Simulation summary

binary-encounter-Bethe (BEB) theory on G0W0 levels//ωB97X-D3(BJ) gives gaseous Nb(SH)5 (name: pentakis(sulfanyl)niobium) (remark: not checked against measurements) a peak value of the total electron ionisation cross-section Q_ion of 27.0 Å² and an electron energy at the ionization cross section maximum of 60 eV.
binary-encounter-Bethe (BEB) theory on G0W0 levels//ωB97X-D3(BJ) predicts that gaseous SbCl3(OH2) (name: aquatrichloroantimony) (remark: this method missed its lab check) has a peak value of the total electron ionisation cross-section Q_ion of 17.1 Å².